Within HSE06 on r2SCAN geometries, an O atom (bonded to 4 In; 2.57 Å from the defect) at an O vacancy holding two H (charge 0; as two H on metals; the missing O was bonded to 4 In; nearest metals In at 1.9 Å, In at 2.1 Å, In at 2.4 Å, In at 2.6 Å and In at 3.4 Å) in amorphous In-Zn-O with In:Zn = 2:1 (remark: such values missed their lab check; a learned potential made the glass) is found to have an electric quadrupole coupling constant C_Q of the O-17 nucleus of 1.92 MHz.

HCOOH* to HCO* + OH* conversion on an acac-precovered Rh(111) surface (1.3 acac per nm²) (1.57 nm² cell, acac: acetylacetonate) was studied in rev-vdW-DF2 (remark: not checked against measurements), where its energy change of the surface reaction, each species adsorbed on its own equals -0.12 eV.

Hg at the Ga position (HgGa) in cubic GaAs (most stable configuration of each charge state) was studied in r²SCAN, where its isotropic elastic dipole in charge state -1 with the Fermi level at the VBM (positive for lattice expansion) equals 4.4 eV.

gaseous V(SH) (name: (sulfanyl)vanadium) was studied in binary-encounter-Bethe (BEB) theory on G0W0 levels//ωB97X-D3(BJ) (remark: not checked against measurements), where its Maxwellian EII rate coefficient at kT_e = 2 eV equals 1e-15 m³/s, its Maxwellian EII rate coefficient at kT_e = 3 eV equals 5.5e-15 m³/s, its Maxwellian EII rate coefficient at kT_e = 5 eV equals 2.5e-14 m³/s and its Maxwellian EII rate coefficient at kT_e = 10 eV equals 9.5e-14 m³/s.